Computed values

non-crystalline SiO2 carrying 4.1 OH per nm² of surface, C atom (in a molecule with no bond to the surface; bonded to 2 O and C) of intact adsorbed EtCOOH, areal coverage of 0.69 per square nanometer; PBEsol ΔSCF on r2SCAN+rVV10 geometries (remark: its lab check passed, but had no case like this; one small patch, and a learned potential made the glass; the surface is metastable, as it has a lower form); core-level C 1s binding energy (from the vacuum level of the adsorbate-free surface, calibrated to one measured line): 294.39 eV
adsorbate-free Ru (0001) facet, C atom (bonded to 3 H and C; one of 2 alike) of intact adsorbed tricarbonyl(2,3-dimethylbutadiene)ruthenium, areal coverage of 0.99 per square nanometer; RPBE ΔSCF on r2SCAN+rVV10 geometries (remark: its lab check passed, but had no case like this; at best metastable, as a reacted form is lower; the hole is probably overscreened in this small cell; a charge-transfer final state, so the main line may lie higher); core-level C 1s binding energy (from the Fermi level, calibrated to one measured line): 285.03 eV